The As$_\text{Si}$ defect in Fe$_5$Si in #123 (site fraction 1/4) was studied in DFT (PBEsol), where its density of electronic states g(E) within roughly 0.4 eV on either side of the Fermi level equals 0.968 states/eV per atom, its electron spin polarization in an energy window around E$_F$ equals 25.35 %, its total spin magnetic moment of the cell equals 36.87 Bohr magnetons and its maximum atom-resolved spin moment equals 2.440 Bohr magnetons.

Within hybrid DFT (HSE06), the V$_\text{Te}^{0}$ defect (site 1 of 6) in a sheet of BiIn$_2$SbTe$_6$ (supercell size: 20 atoms) is found to have a calculated largest gap near E$_F$ of 1.121 eV and a calculated energy separation between the highest filled and lowest empty states of 1.121 eV.

The (010) facet of Mn$_2$Co$_3$Al in #65 (17.8 Å slab) was studied in optB88-vdW, where its density of electronic states g(E) within roughly 0.2 eV on either side of the Fermi level equals 0.654 states/eV per atom, its electron spin polarization in an energy window around E$_F$ equals 38.19 % and its maximum atom-resolved spin moment equals 3.111 Bohr magnetons.

Pt substituting for Ga in chalcopyrite CuGaS2 in I-42d (1 in 8) was studied in DFT (r2SCAN), where its a equals 5.315 Å, its unit-cell edge length c equals 10.54 Å, its average bond length at the dopant site (4 nearest neighbors) equals 2.342 Å and its ΔV/V (per-atom volumes) equals 0.122 %.

The In$_\text{Ti}$ defect in TiSi$_5$C$_6$ in #146 (site fraction 1/4) was studied in AM05, where its total spin magnetic moment of the cell equals 0.998 Bohr magnetons and its maximum atom-resolved spin moment equals 0.147 Bohr magnetons.

Au$_3$Ag$_4$ in #12 was studied in PET-OMat-S (machine-learned potential) (remark: without LO-TO splitting), where its ω$_{max}$(Γ) equals 158 cm⁻¹.

Within HSEsol, the (11-20) surface of V4InAlC2 in P-6m2 (4.4 Å film) (remark: doubtful: it includes the strain energy of another functional's geometry) is found to have a surface energy σ of 2.51 J m-2.

delta-Pd$_2$Al$_3$ was studied in HISS, where its density of electronic states g(E) within roughly 0.4 eV on either side of the Fermi level equals 0.190 states/eV per atom.

Within DFT (r2SCAN), O substituting for N (site 4 of 4) in InGa3Al2N6 in Pmm2 (4.17% O) is found to have an a of 3.205 Å, a cell parameter along the b axis of 9.700 Å, a unit-cell edge length c of 4.534 Å, an average bond length at the dopant site (4 nearest neighbors) of 2.016 Å and a ΔV/V (per-atom volumes) of 0.767 %.

Within DFT (PBEsol), CuAg$_3$Hg$_2$Si$_2$Se$_4$Te$_4$ in #5 is found to have a cell volume per atom of 26.9 Å³ per atom.

Co4Cu in I4/m was studied in DFT (PBEsol), where its elastic tensor component C$_{13}$ equals 185.3 GPa, its elastic tensor component C$_{33}$ equals 302.5 GPa, its elastic tensor component C$_{44}$ equals 154.3 GPa, its maximum atom-resolved spin moment equals 1.627 Bohr magnetons, its isotropic Poisson ratio (VRH) equals 0.301 and its longitudinal wave speed c$_L$ in a polycrystal equals 6.205 km/s.

Within DFT-LDA, MgHgZnTe$_3$ in #8 is found to have an electron effective mass of 0.06 m_e.